Calculated properties

unimolecular rate theory on ωB97M-V//PBE0-D3(BJ) gives gaseous Al(CH3)2Br (p = 10 Pa, p(N2) = 100 Pa) (remark: this method missed its lab check on main-group rates) a log10(k_max / s⁻¹) for total one-step unimolecular decomposition at 100 °C, with k_max an upper bound of -31.5, a log10(k_max / s⁻¹) for total one-step unimolecular decomposition at 200 °C, with k_max an upper bound of -21.1, a log10(k_max / s⁻¹) for total one-step unimolecular decomposition at 300 °C, with k_max an upper bound of -14.2, a log10(k_max / s⁻¹) for total one-step unimolecular decomposition at 400 °C, with k_max an upper bound of -9.5 and a lower bound on the temperature at which the total one-step unimolecular decomposition rate reaches 0.01 s⁻¹ of 655 °C.
unimolecular rate theory on ωB97M(2)//PBE0-D3(BJ) gives gaseous WO2F (10 Pa in 100 Pa of N2) (remark: the same calculation in ωB97M-V missed its lab check on main-group rates) a log10(k_max / s⁻¹) for total one-step unimolecular decomposition at 100 °C, with k_max an upper bound of -68.7, a log10(k_max / s⁻¹) for total one-step unimolecular decomposition at 200 °C, with k_max an upper bound of -51.4, a log10(k_max / s⁻¹) for total one-step unimolecular decomposition at 300 °C, with k_max an upper bound of -40.2 and a log10(k_max / s⁻¹) for total one-step unimolecular decomposition at 400 °C, with k_max an upper bound of -32.4.
unimolecular rate theory on ωB97M-V//PBE0-D3(BJ) gives gaseous CH3C(O)CHCCH2 (p = 10 Pa, p(N2) = 100 Pa) (remark: this method missed its lab check on main-group rates; faster routes may be missing) a log10(k_max / s⁻¹) for total one-step unimolecular decomposition at 100 °C, with k_max an upper bound of -25.3, a log10(k_max / s⁻¹) for total one-step unimolecular decomposition at 200 °C, with k_max an upper bound of -15.8, a log10(k_max / s⁻¹) for total one-step unimolecular decomposition at 300 °C, with k_max an upper bound of -9.6, a log10(k_max / s⁻¹) for total one-step unimolecular decomposition at 400 °C, with k_max an upper bound of -5.2 and a lower bound on the temperature at which the total one-step unimolecular decomposition rate reaches 0.01 s⁻¹ of 505 °C.
unimolecular rate theory on r²SCAN-D4//PBE0-D3(BJ) predicts that gaseous MoCp2Cl2 (p = 10 Pa, p(N2) = 100 Pa) (remark: the same calculation in ωB97M-V missed its lab check on main-group rates; the fastest channel needs a change of spin, so may be far slower) has a log10(k_max / s⁻¹) for total one-step unimolecular decomposition at 100 °C, with k_max an upper bound of -10.0, a log10(k_max / s⁻¹) for total one-step unimolecular decomposition at 200 °C, with k_max an upper bound of -3.2, a log10(k_max / s⁻¹) for total one-step unimolecular decomposition at 300 °C, with k_max an upper bound of 1.2, a log10(k_max / s⁻¹) for total one-step unimolecular decomposition at 400 °C, with k_max an upper bound of 4.1 and a lower bound on the temperature at which the total one-step unimolecular decomposition rate reaches 0.01 s⁻¹ of 225 °C.
unimolecular rate theory on ωB97M-V//PBE0-D3(BJ) gives gaseous Ru(CH3)Cp(CO)2 (p = 10 Pa, p(N2) = 100 Pa) (remark: this method missed its lab check on main-group rates) a log10(k_max / s⁻¹) for total one-step unimolecular decomposition at 100 °C, with k_max an upper bound of -8.3, a log10(k_max / s⁻¹) for total one-step unimolecular decomposition at 200 °C, with k_max an upper bound of -2.6, a log10(k_max / s⁻¹) for total one-step unimolecular decomposition at 300 °C, with k_max an upper bound of 1.1, a log10(k_max / s⁻¹) for total one-step unimolecular decomposition at 400 °C, with k_max an upper bound of 3.6 and a lower bound on the temperature at which the total one-step unimolecular decomposition rate reaches 0.01 s⁻¹ of 215 °C.
unimolecular rate theory on ωB97M(2)//PBE0-D3(BJ) predicts that gaseous NbCl5 (p = 10 Pa, p(N2) = 100 Pa) (remark: the same calculation in ωB97M-V missed its lab check on main-group rates) has a log10(k_max / s⁻¹) for total one-step unimolecular decomposition at 100 °C, with k_max an upper bound of -21.7, a log10(k_max / s⁻¹) for total one-step unimolecular decomposition at 200 °C, with k_max an upper bound of -13.5, a log10(k_max / s⁻¹) for total one-step unimolecular decomposition at 300 °C, with k_max an upper bound of -8.3, a log10(k_max / s⁻¹) for total one-step unimolecular decomposition at 400 °C, with k_max an upper bound of -4.8 and a lower bound on the temperature at which the total one-step unimolecular decomposition rate reaches 0.01 s⁻¹ of 525 °C.
unimolecular rate theory on ωB97M(2)//PBE0-D3(BJ) gives gaseous RuO4 (p = 10 Pa, p(N2) = 100 Pa) (remark: the same calculation in ωB97M-V missed its lab check on main-group rates; faster routes may be missing; the fastest channel needs a change of spin, so may be far slower) a log10(k_max / s⁻¹) for total one-step unimolecular decomposition at 100 °C, with k_max an upper bound of -38.8, a log10(k_max / s⁻¹) for total one-step unimolecular decomposition at 200 °C, with k_max an upper bound of -27.5, a log10(k_max / s⁻¹) for total one-step unimolecular decomposition at 300 °C, with k_max an upper bound of -20.3 and a log10(k_max / s⁻¹) for total one-step unimolecular decomposition at 400 °C, with k_max an upper bound of -15.3.
unimolecular rate theory on PBE0-D3(BJ) predicts that gaseous CH3CH(OH)CH2NCH2 (10 Pa in 100 Pa of N2) (remark: the same calculation in ωB97M-V missed its lab check on main-group rates; faster routes may be missing) has a log10(k_max / s⁻¹) for total one-step unimolecular decomposition at 100 °C, with k_max an upper bound of -21.0, a log10(k_max / s⁻¹) for total one-step unimolecular decomposition at 200 °C, with k_max an upper bound of -12.4, a log10(k_max / s⁻¹) for total one-step unimolecular decomposition at 300 °C, with k_max an upper bound of -6.7, a log10(k_max / s⁻¹) for total one-step unimolecular decomposition at 400 °C, with k_max an upper bound of -2.7 and a lower bound on the temperature at which the total one-step unimolecular decomposition rate reaches 0.01 s⁻¹ of 420 °C.
unimolecular rate theory on r²SCAN-D4//PBE0-D3(BJ) gives gaseous RuOF4 (p = 10 Pa, p(N2) = 100 Pa) (remark: the same calculation in ωB97M-V missed its lab check on main-group rates) a log10(k_max / s⁻¹) for total one-step unimolecular decomposition at 100 °C, with k_max an upper bound of -27.1, a log10(k_max / s⁻¹) for total one-step unimolecular decomposition at 200 °C, with k_max an upper bound of -17.9, a log10(k_max / s⁻¹) for total one-step unimolecular decomposition at 300 °C, with k_max an upper bound of -12.1, a log10(k_max / s⁻¹) for total one-step unimolecular decomposition at 400 °C, with k_max an upper bound of -8.2 and a lower bound on the temperature at which the total one-step unimolecular decomposition rate reaches 0.01 s⁻¹ of 675 °C.
unimolecular rate theory on ωB97M(2)//PBE0-D3(BJ) gives gaseous CO2 (p = 10 Pa, p(N2) = 100 Pa) (remark: the same calculation in ωB97M-V missed its lab check on main-group rates; the fastest channel needs a change of spin, so may be far slower) a log10(k_max / s⁻¹) for total one-step unimolecular decomposition at 100 °C, with k_max an upper bound of -63.1, a log10(k_max / s⁻¹) for total one-step unimolecular decomposition at 200 °C, with k_max an upper bound of -47.6, a log10(k_max / s⁻¹) for total one-step unimolecular decomposition at 300 °C, with k_max an upper bound of -37.5 and a log10(k_max / s⁻¹) for total one-step unimolecular decomposition at 400 °C, with k_max an upper bound of -30.4.
unimolecular rate theory on CCSD(T)//PBE0-D3(BJ) gives gaseous CH3N(CH3)CH2CHNCH3 (p = 10 Pa, p(N2) = 100 Pa) (remark: the same calculation in ωB97M-V missed its lab check on main-group rates; faster routes may be missing) a log10(k_max / s⁻¹) for total one-step unimolecular decomposition at 100 °C, with k_max an upper bound of -19.6, a log10(k_max / s⁻¹) for total one-step unimolecular decomposition at 200 °C, with k_max an upper bound of -11.2, a log10(k_max / s⁻¹) for total one-step unimolecular decomposition at 300 °C, with k_max an upper bound of -5.8, a log10(k_max / s⁻¹) for total one-step unimolecular decomposition at 400 °C, with k_max an upper bound of -1.9 and a lower bound on the temperature at which the total one-step unimolecular decomposition rate reaches 0.01 s⁻¹ of 400 °C.
unimolecular rate theory on ωB97M-V//PBE0-D3(BJ) predicts that gaseous CH3N(CH3)CH2CH2NCH2 (p = 10 Pa, p(N2) = 100 Pa) (remark: this method missed its lab check on main-group rates; faster routes may be missing) has a log10(k_max / s⁻¹) for total one-step unimolecular decomposition at 100 °C, with k_max an upper bound of -19.1, a log10(k_max / s⁻¹) for total one-step unimolecular decomposition at 200 °C, with k_max an upper bound of -11.2, a log10(k_max / s⁻¹) for total one-step unimolecular decomposition at 300 °C, with k_max an upper bound of -5.7, a log10(k_max / s⁻¹) for total one-step unimolecular decomposition at 400 °C, with k_max an upper bound of -1.9 and a lower bound on the temperature at which the total one-step unimolecular decomposition rate reaches 0.01 s⁻¹ of 395 °C.
unimolecular rate theory on ωB97M(2)//PBE0-D3(BJ) predicts that gaseous SiBr2Cl2 (p = 10 Pa, p(N2) = 100 Pa) (remark: the same calculation in ωB97M-V missed its lab check on main-group rates) has a log10(k_max / s⁻¹) for total one-step unimolecular decomposition at 100 °C, with k_max an upper bound of -36.1, a log10(k_max / s⁻¹) for total one-step unimolecular decomposition at 200 °C, with k_max an upper bound of -25.2, a log10(k_max / s⁻¹) for total one-step unimolecular decomposition at 300 °C, with k_max an upper bound of -18.3 and a log10(k_max / s⁻¹) for total one-step unimolecular decomposition at 400 °C, with k_max an upper bound of -13.5.
unimolecular rate theory on r²SCAN-D4//PBE0-D3(BJ) predicts that gaseous CHCCHCHCCH (p = 10 Pa, p(N2) = 100 Pa) (remark: the same calculation in ωB97M-V missed its lab check on main-group rates; faster routes may be missing) has a log10(k_max / s⁻¹) for total one-step unimolecular decomposition at 100 °C, with k_max an upper bound of -37.1, a log10(k_max / s⁻¹) for total one-step unimolecular decomposition at 200 °C, with k_max an upper bound of -25.5, a log10(k_max / s⁻¹) for total one-step unimolecular decomposition at 300 °C, with k_max an upper bound of -17.9, a log10(k_max / s⁻¹) for total one-step unimolecular decomposition at 400 °C, with k_max an upper bound of -12.6 and a lower bound on the temperature at which the total one-step unimolecular decomposition rate reaches 0.01 s⁻¹ of 755 °C.
unimolecular rate theory on ωB97M-V//PBE0-D3(BJ) predicts that gaseous PhMe (p = 10 Pa, p(N2) = 100 Pa) (remark: this method missed its lab check on main-group rates; faster routes may be missing) has a log10(k_max / s⁻¹) for total one-step unimolecular decomposition at 100 °C, with k_max an upper bound of -36.7, a log10(k_max / s⁻¹) for total one-step unimolecular decomposition at 200 °C, with k_max an upper bound of -25.5, a log10(k_max / s⁻¹) for total one-step unimolecular decomposition at 300 °C, with k_max an upper bound of -18.2, a log10(k_max / s⁻¹) for total one-step unimolecular decomposition at 400 °C, with k_max an upper bound of -13.0 and a lower bound on the temperature at which the total one-step unimolecular decomposition rate reaches 0.01 s⁻¹ of 790 °C.
unimolecular rate theory on r²SCAN-D4//PBE0-D3(BJ) predicts that gaseous SiF2I2 (p = 10 Pa, p(N2) = 100 Pa) (remark: the same calculation in ωB97M-V missed its lab check on main-group rates) has a log10(k_max / s⁻¹) for total one-step unimolecular decomposition at 100 °C, with k_max an upper bound of -25.0, a log10(k_max / s⁻¹) for total one-step unimolecular decomposition at 200 °C, with k_max an upper bound of -16.8, a log10(k_max / s⁻¹) for total one-step unimolecular decomposition at 300 °C, with k_max an upper bound of -11.5, a log10(k_max / s⁻¹) for total one-step unimolecular decomposition at 400 °C, with k_max an upper bound of -7.9 and a lower bound on the temperature at which the total one-step unimolecular decomposition rate reaches 0.01 s⁻¹ of 685 °C.
unimolecular rate theory on ωB97M-V//PBE0-D3(BJ) gives gaseous CoCp(CO)2 (p = 10 Pa, p(N2) = 100 Pa) (remark: this method missed its lab check on main-group rates; the fastest channel needs a change of spin, so may be far slower; unsure, as CCSD(T) disagrees) a log10(k_max / s⁻¹) for total one-step unimolecular decomposition at 100 °C, with k_max an upper bound of 1.7, a log10(k_max / s⁻¹) for total one-step unimolecular decomposition at 200 °C, with k_max an upper bound of 4.1, a log10(k_max / s⁻¹) for total one-step unimolecular decomposition at 300 °C, with k_max an upper bound of 5.4 and a log10(k_max / s⁻¹) for total one-step unimolecular decomposition at 400 °C, with k_max an upper bound of 6.0.
unimolecular rate theory on ωB97M(2)//PBE0-D3(BJ) predicts that gaseous CH3CH2CH2N(CH3)CH3 (p = 10 Pa, p(N2) = 100 Pa) (remark: the same calculation in ωB97M-V missed its lab check on main-group rates) has a log10(k_max / s⁻¹) for total one-step unimolecular decomposition at 100 °C, with k_max an upper bound of -25.8, a log10(k_max / s⁻¹) for total one-step unimolecular decomposition at 200 °C, with k_max an upper bound of -16.1, a log10(k_max / s⁻¹) for total one-step unimolecular decomposition at 300 °C, with k_max an upper bound of -9.7, a log10(k_max / s⁻¹) for total one-step unimolecular decomposition at 400 °C, with k_max an upper bound of -5.1 and a lower bound on the temperature at which the total one-step unimolecular decomposition rate reaches 0.01 s⁻¹ of 490 °C.
unimolecular rate theory on CCSD(T)//PBE0-D3(BJ) predicts that gaseous CH3NC(CH3)NCH2 (10 Pa in 100 Pa of N2) (remark: the same calculation in ωB97M-V missed its lab check on main-group rates; faster routes may be missing) has a log10(k_max / s⁻¹) for total one-step unimolecular decomposition at 100 °C, with k_max an upper bound of -24.1, a log10(k_max / s⁻¹) for total one-step unimolecular decomposition at 200 °C, with k_max an upper bound of -14.9, a log10(k_max / s⁻¹) for total one-step unimolecular decomposition at 300 °C, with k_max an upper bound of -8.9, a log10(k_max / s⁻¹) for total one-step unimolecular decomposition at 400 °C, with k_max an upper bound of -4.7 and a lower bound on the temperature at which the total one-step unimolecular decomposition rate reaches 0.01 s⁻¹ of 485 °C.
unimolecular rate theory on ωB97M(2)//PBE0-D3(BJ) gives gaseous NbI4 (p = 10 Pa, p(N2) = 100 Pa) (remark: the same calculation in ωB97M-V missed its lab check on main-group rates) a log10(k_max / s⁻¹) for total one-step unimolecular decomposition at 100 °C, with k_max an upper bound of -22.0, a log10(k_max / s⁻¹) for total one-step unimolecular decomposition at 200 °C, with k_max an upper bound of -14.3, a log10(k_max / s⁻¹) for total one-step unimolecular decomposition at 300 °C, with k_max an upper bound of -9.5, a log10(k_max / s⁻¹) for total one-step unimolecular decomposition at 400 °C, with k_max an upper bound of -6.2 and a lower bound on the temperature at which the total one-step unimolecular decomposition rate reaches 0.01 s⁻¹ of 605 °C.
unimolecular rate theory on ωB97M-V//PBE0-D3(BJ) gives gaseous Ru(dmbd)(CO)3 (10 Pa in 100 Pa of N2, dmbd: 2,3-dimethylbutadiene) (remark: this method missed its lab check on main-group rates) a log10(k_max / s⁻¹) for total one-step unimolecular decomposition at 100 °C, with k_max an upper bound of -4.2, a log10(k_max / s⁻¹) for total one-step unimolecular decomposition at 200 °C, with k_max an upper bound of 0.7, a log10(k_max / s⁻¹) for total one-step unimolecular decomposition at 300 °C, with k_max an upper bound of 3.8, a log10(k_max / s⁻¹) for total one-step unimolecular decomposition at 400 °C, with k_max an upper bound of 5.7 and a lower bound on the temperature at which the total one-step unimolecular decomposition rate reaches 0.01 s⁻¹ of 140 °C.
unimolecular rate theory on ωB97M(2)//PBE0-D3(BJ) predicts that gaseous WCl4 (p = 10 Pa, p(N2) = 100 Pa) (remark: the same calculation in ωB97M-V missed its lab check on main-group rates) has a log10(k_max / s⁻¹) for total one-step unimolecular decomposition at 100 °C, with k_max an upper bound of -34.6, a log10(k_max / s⁻¹) for total one-step unimolecular decomposition at 200 °C, with k_max an upper bound of -23.9, a log10(k_max / s⁻¹) for total one-step unimolecular decomposition at 300 °C, with k_max an upper bound of -17.1 and a log10(k_max / s⁻¹) for total one-step unimolecular decomposition at 400 °C, with k_max an upper bound of -12.5.
unimolecular rate theory on CCSD(T)//PBE0-D3(BJ) gives gaseous Al(MeCp)Cl2 (p = 10 Pa, p(N2) = 100 Pa) (remark: the same calculation in ωB97M-V missed its lab check on main-group rates) a log10(k_max / s⁻¹) for total one-step unimolecular decomposition at 100 °C, with k_max an upper bound of -16.6, a log10(k_max / s⁻¹) for total one-step unimolecular decomposition at 200 °C, with k_max an upper bound of -10.4, a log10(k_max / s⁻¹) for total one-step unimolecular decomposition at 300 °C, with k_max an upper bound of -6.3, a log10(k_max / s⁻¹) for total one-step unimolecular decomposition at 400 °C, with k_max an upper bound of -3.4 and a lower bound on the temperature at which the total one-step unimolecular decomposition rate reaches 0.01 s⁻¹ of 460 °C.
unimolecular rate theory on ωB97M(2)//PBE0-D3(BJ) predicts that gaseous cyclo[C(CCH2)CHCHCHCH] (10 Pa in 100 Pa of N2) (remark: the same calculation in ωB97M-V missed its lab check on main-group rates; faster routes may be missing) has a log10(k_max / s⁻¹) for total one-step unimolecular decomposition at 100 °C, with k_max an upper bound of -30.9, a log10(k_max / s⁻¹) for total one-step unimolecular decomposition at 200 °C, with k_max an upper bound of -20.8, a log10(k_max / s⁻¹) for total one-step unimolecular decomposition at 300 °C, with k_max an upper bound of -14.1, a log10(k_max / s⁻¹) for total one-step unimolecular decomposition at 400 °C, with k_max an upper bound of -9.5 and a lower bound on the temperature at which the total one-step unimolecular decomposition rate reaches 0.01 s⁻¹ of 660 °C.